DFT results

one F atom replacing one O atom in a-InGaZnO₄ at a reduced density of 4.75 g/cm³, O site coordinated by one Ga (1.88 Å), one Zn (2.01 Å) and two In (2.26, 2.45 Å) in the pristine host; HSE06 (relaxed in HSE06) (remark: a learned potential made the glass; not checked against measurements; one site in one model); (-1/+1) defect level below the bottom of the conduction band: -0.01 eV